Q: What does optB88-vdW//rev-vdW-DF2 give for the dissociation of adsorbed OCCH₂CC(O)O into adsorbed CCH₂CC(O)O and O on Ir(100) (remark: the same calculation in rev-vdW-DF2 missed its lab check)?
A: The E_TS − E_IS, with the adsorbed reactant as initial state is 1.07 eV.

Q: What does r2SCAN+rVV10//rev-vdW-DF2 give for the dissociation of adsorbed (CH₃)₂NNH₂ into adsorbed CH₃N(CH₂)NH₂ and H on PF₃-precovered Rh(111) (3.0 PF₃ per nm²) (1.01 nm² surface supercell) (remark: the same calculation in rev-vdW-DF2 missed its lab check on clean surfaces' barriers; the barrier may be too high, as the path starts above the reactants' lowest state; the layer rearranges into a higher form than its reference, and a lower one may exist; the slab's lower magnetic state isn't used)?
A: The E_TS − E_IS, with the adsorbed reactant as initial state is 1.17 eV and the transition-state energy relative to that on the clean surface, both referenced to the gas phase is 0.18 eV.